DFT results

We ran r2SCAN+rVV10//rev-vdW-DF2 on N2(ads) on Ir(111) (1.9 CH3C5H4/nm² preadsorbed) (1.61 nm² surface supercell) (remark: the same calculation in rev-vdW-DF2 missed its lab check on clean surfaces; the clean surface's cell may differ in width) and found that its weakening of adsorption relative to the clean surface (positive if weaker) is 0.07 eV. When CH3CH(CH3)OH* on Rh(111) at an EtCp precoverage of 1.9 nm⁻² (1.57 nm² surface supercell) is calculated with r2SCAN+rVV10//rev-vdW-DF2 (remark: the same calculation in rev-vdW-DF2 missed its lab check on clean surfaces; the slab's lower magnetic state isn't used; the clean surface's cell may differ in width; it binds differently on the clean surface), the weakening of adsorption relative to the clean surface (positive if weaker) is 0.23 eV. When HCOO* on Ru(0001) at an acac precoverage of 2.5 nm⁻² (1.59 nm² cell, acac: acetylacetonate) is calculated with r2SCAN+rVV10//rev-vdW-DF2 (remark: the same calculation in rev-vdW-DF2 missed its lab check on clean surfaces; the clean surface's cell may differ in width), the weakening of adsorption relative to the clean surface (positive if weaker) is -0.07 eV. When MoO2Br2* on C2H5-precovered Mo(110), 3.6 C2H5 nm⁻² (1.12 nm² surface supercell) is calculated with RPBE//rev-vdW-DF2 (remark: the same calculation in rev-vdW-DF2 missed its lab check on clean surfaces; the layer rearranges into a higher form than its reference, and a lower one may exist; it may split as it lands), the weakening of adsorption relative to the clean surface (positive if weaker) is 0.87 eV.